Ag5Zr (C2/m) by PBEsol => DOS within ~0.2 eV of EF 0.461 states/eV per atom, Voigt–Reuss–Hill shear modulus 38.28 GPa, Young's modulus E in the Hill approximation 103.8 GPa, νH 0.355, vL (polycrystal) 4.125 km/s, transverse elastic wave velocity in the polycrystal 1.955 km/s
Au2Ta3(001) surface (I4/mmm), 15.2 Å film by r2SCAN+SOC => DOS within ~0.2 eV of EF 0.719 states/eV per atom
RuTlCs2F6 (Fm-3m) by r2SCAN (remark: doubtful: the run may have ended in a false, metastable or unconverged electronic or spin state) => DOS within ~0.2 eV of EF 0.830 states/eV per atom, spin polarization near the Fermi level -100 %
Cu4Hf3Si2 (P-62m) by r2SCAN => DOS within ~0.2 eV of EF 0.307 states/eV per atom